Calculated properties

bare Ru(0001), trichloro(cyclopentadienyl)hafnium adsorbed on a full inhibitor layer of acetic acid (bound by AcOH → C2H3O2* + ½ H2; 7.6 per nm²), less one molecule per cell,, 1.57 nm² cell / optB88-vdW//r2SCAN+rVV10 (remark: not checked against measurements) / adsorption energy for molecular (undissociated) adsorption, negative if favourable: -0.57 eV
amorphous InGaZnO4 of low density (5.53 g/cm³), Zn atom (neighbours O at 1.92, 1.92, 1.92 and 2.27 Å; nearest metal Ga at 3.09 Å; 2.8 Å from the defect) at interstitial H (charge +1; as a hydroxyl; nearest metals In at 2.6 Å, In at 2.6 Å, Zn at 2.8 Å, Ga at 3.0 Å and Ga at 3.0 Å) / LAK on r2SCAN geometries (remark: such values missed their lab check; a learned potential made the glass) / ⁶⁷Zn quadrupole coupling constant (C_Q): 33.2 MHz / quadrupolar asymmetry parameter η$_{Q}$: 0.20